Simulation summary

Ni substituting for Pd in Pd4Ag3Cu in C2/m (1 in 16) was studied in PBEsol, where its density of states within about 0.4 eV of the Fermi energy equals 0.740 states/eV per atom.

ScNi2Pt2Au in Imm2 was studied in HSE06, where its density of states within about 0.4 eV of the Fermi energy equals 0.454 states/eV per atom.